DFT results

bare (110) surface of NiAl, ordered monolayer of the thiol C11H24S (R-SH → RS* + ½ H2, R = undecyl), 1-molecule cell, 4.33 molecules/nm² by BEEF-vdW on rev-vdW-DF2 geometries (remark: this kind of calculation missed its lab check; such changes were mostly too negative) => ΔWF upon coating -1.14 eV
unmodified aluminum (111), ordered monolayer of the alkyne C6H10 (R-C≡CH → RCC* + ½ H2, R = butyl), 1-molecule cell, 3.63 molecules/nm² by optB88-vdW on rev-vdW-DF2 geometries (remark: this kind of calculation missed its lab check; such changes were mostly too negative; noisy by about 0.05 eV; a thicker slab binds a little more weakly) => ΔWF upon coating -1.07 eV
unmodified gold (111), ordered monolayer of the sulfonic acid C12H26O3S (R-SO3H → RSO3* + ½ H2, R = dodecyl), 2-molecule cell, 3.92 molecules/nm² by BEEF-vdW on rev-vdW-DF2 geometries (remark: this kind of calculation missed its lab check; such changes were mostly too negative; without the herringbone reconstruction) => ΔWF upon coating 0.09 eV
bare (101̄0) surface of GaN, ordered monolayer of the thiol C12H10S (R-SH → RS* + H*, R = biphenyl-4-yl, H* on a surface anion), 2-molecule cell, 4.06 molecules/nm² by optB88-vdW on rev-vdW-DF2 geometries (remark: this kind of calculation missed its lab check; such changes were mostly too negative) => vacuum level shift ΔE_vac on coating, excluding band bending -0.66 eV
bare (101) surface of anatase TiO₂, ordered monolayer of the thiol C6H5F9S (R-SH → RS* + H*, R = 1H,1H,2H,2H-perfluorohexyl, H* on a surface anion), 2-molecule cell, 2.07 molecules/nm² by rev-vdW-DF2 (remark: this kind of calculation missed its lab check; such changes were mostly too negative; protons moved, so the layer isn't quite the equation's product) => vacuum level shift ΔE_vac on coating, excluding band bending -0.73 eV
bare rutile SnO2(110), ordered monolayer of the phosphonic acid C11H25O4P (R-PO(OH)2 → RPO3H* + H*, R = 11-hydroxyundecyl, H* on a surface anion), 3.11 molecules per nm², 2 per cell by BEEF-vdW on rev-vdW-DF2 geometries (remark: this kind of calculation missed its lab check; sensitive to the slab's thickness; such changes were mostly too negative; a proton has passed between the heads, so the equation gives their average form) => vacuum level shift ΔE_vac on coating, excluding band bending -1.31 eV
unmodified copper (111), ordered monolayer of the carboxylic acid C8H8O2 (R-COOH → RCOO* + ½ H2, R = benzyl), 2-molecule cell, 4.55 molecules/nm² by r²SCAN+rVV10 on rev-vdW-DF2 geometries (remark: this kind of calculation missed its lab check; such changes were mostly too negative) => ΔWF upon coating -0.87 eV
bare monoclinic ZrO2(-111), ordered monolayer of C6H6O (R-OH → RO* + H*, R = phenyl, H* on a surface anion), 4.51 molecules per nm², 2 per cell by BEEF-vdW on rev-vdW-DF2 geometries (remark: this kind of calculation missed its lab check; such changes were mostly too negative) => vacuum level shift ΔE_vac on coating, excluding band bending -0.39 eV
unmodified palladium (111), ordered monolayer of the carboxylic acid C11H5F17O2 (R-COOH → RCOO* + ½ H2, R = 1H,1H,2H,2H-perfluorodecyl), 1-molecule cell, 3.81 molecules/nm² by r²SCAN+rVV10 on rev-vdW-DF2 geometries (remark: this kind of calculation missed its lab check; r2SCAN+rVV10's magnetism here may be an artefact; such changes were mostly too negative) => ΔWF upon coating 0.90 eV
unmodified nickel (111), ordered monolayer of the amine C8H19N (R-NH2 → RNH2*, R = octyl), 1-molecule cell, 3.85 molecules/nm² by rev-vdW-DF2 (remark: this kind of calculation missed its lab check; such changes were mostly too negative) => ΔWF upon coating -2.70 eV
bare Ir(111), ordered monolayer of the alkyne C10H18 (R-C≡CH → RCC* + ½ H2, R = octyl), 4.49 molecules per nm², 2 per cell by r²SCAN+rVV10 on rev-vdW-DF2 geometries (remark: this kind of calculation missed its lab check; such changes were mostly too negative) => ΔWF upon coating -1.90 eV